First-principles data

compound & symmetry & case & functional & VBM depth below vacuum [eV] \\
\hline
AgInSTe & Cc & (010) surface, 8.6 Å film & MS1 & 5.59 \\